Simulation summary

GGA-PBE predicts that SrCaScVO6 (space group I-4) has a heat of formation of -2.9 eV/atom.
In the lab, SiC (phase not stated) shows a formation enthalpy of -65.3 kJ/mol (298 K). DFT-LDA predicts that 2H-SiC (space group #186) has a heat of formation of -0.3 eV/atom.